{"formula": "ordered CdS0.5Te0.5", "sg": "P-4m2, tetragonal", "xc": "PBEsol", "Debye temperature from elastic constants [K]": 179.8}
{"formula": "WMo2Pt", "sg": "P4/mmm, tetragonal", "xc": "r²SCAN", "Debye temperature from elastic constants [K]": 378.4}
{"formula": "IrRhAl2", "sg": "P3m1, trigonal", "xc": "PBEsol", "Debye temperature from elastic constants [K]": 347.3}
{"formula": "B2 YAu", "sg": "Pm-3m, cubic", "xc": "PBE", "Debye temperature from elastic constants [K]": 202.8}